Within PET-OMAD-S+D3(BJ) (machine-learned potential), CuPt-ordered InGaSb2 (R3m) (remark: without LO-TO splitting) is found to have an ω_max(Γ) of 212 cm^-1.